First-principles data

r2SCAN meta-GGA gives ZrRhIrGa [I4̄m2] an ε″ (interband, 0.5 eV) of 7.5, an ε″ (interband, 0.75 eV) of 10, an ε″ (interband, 1 eV) of 12, an ε″ (interband, 1.25 eV) of 13, an ε″ (interband, 1.5 eV) of 14 and an ε″ (interband, 2 eV) of 19.

r2SCAN meta-GGA predicts that Ru2PtGa4 [I4/mmm] has an ε″ (interband, 3 eV) of 13 and an ε″ (interband, 5 eV) of 7.8.

r2SCAN meta-GGA gives SrCaGa₂Sn₂ [P6₃/mmc] an ε″ (interband, 3 eV) of 17 and an ε″ (interband, 5 eV) of 5.9.

r2SCAN meta-GGA gives ZrNb3C4 [R-3m] an ε″ (interband, 0.5 eV) of 94, an ε″ (interband, 0.75 eV) of 28, an ε″ (interband, 1 eV) of 17, an ε″ (interband, 1.25 eV) of 14, an ε″ (interband, 1.5 eV) of 12 and an ε″ (interband, 2 eV) of 8.5.

r2SCAN meta-GGA predicts that MgAuZn [I4mm] has an ε″ (interband, 3 eV) of 15 and an ε″ (interband, 5 eV) of 3.5.

r²SCAN+rVV10 predicts that Ac₂RhBr [R3̄m] has an ε″ (interband, 3 eV) of 9.8 and an ε″ (interband, 5 eV) of 4.7.

r2SCAN meta-GGA gives LaAu₁₁Ga [C2/m] an ε″ (interband, 3 eV) of 10 and an ε″ (interband, 5 eV) of 5.5.

r2SCAN meta-GGA gives Y₆Ag₅Au [Cmmm] an ε″ (interband, 0.5 eV) of 60, an ε″ (interband, 0.75 eV) of 53, an ε″ (interband, 1 eV) of 23, an ε″ (interband, 1.25 eV) of 9.9, an ε″ (interband, 1.5 eV) of 6.5 and an ε″ (interband, 2 eV) of 5.8.

r2SCAN meta-GGA predicts that LaNi3Ir2 [Cmmm] has an ε″ (interband, 0.5 eV) of 103, an ε″ (interband, 0.75 eV) of 65, an ε″ (interband, 1 eV) of 59, an ε″ (interband, 1.25 eV) of 48, an ε″ (interband, 1.5 eV) of 36 and an ε″ (interband, 2 eV) of 29.

r2SCAN meta-GGA gives La3Al4Si2 [C2/m] an ε″ (interband, 3 eV) of 15 and an ε″ (interband, 5 eV) of 8.6.

r2SCAN meta-GGA predicts that ScInAl₂ [P4/mmm] has an ε″ (interband, 3 eV) of 16 and an ε″ (interband, 5 eV) of 9.9.

r2SCAN meta-GGA predicts that CaAuGa2 [Cmcm] has an ε″ (interband, 3 eV) of 15 and an ε″ (interband, 5 eV) of 5.8.

r2SCAN meta-GGA gives SrAu₆Ge₂ [C2/m] an ε″ (interband, 0.5 eV) of 68, an ε″ (interband, 0.75 eV) of 45, an ε″ (interband, 1 eV) of 34, an ε″ (interband, 1.25 eV) of 31, an ε″ (interband, 1.5 eV) of 24 and an ε″ (interband, 2 eV) of 18.

r2SCAN meta-GGA predicts that SrAg6Ga2 [P4/mmm] has an ε″ (interband, 3 eV) of 4.1 and an ε″ (interband, 5 eV) of 4.3.

r2SCAN meta-GGA gives Pd₄Pt₅Ag₂ [C2/m] an ε″ (interband, 3 eV) of 11 and an ε″ (interband, 5 eV) of 4.9.

r2SCAN meta-GGA gives CaRhAs2 [P4/nmm] an ε″ (interband, 3 eV) of 7.4 and an ε″ (interband, 5 eV) of 5.2.